AuIn3Sn4 (space group #12)
functional: GGA-PBEsol
remark: doubtful: it relaxed to a cell whose proportions differ from the given one's by over 8%
ΔE_f: 0.03 eV/atom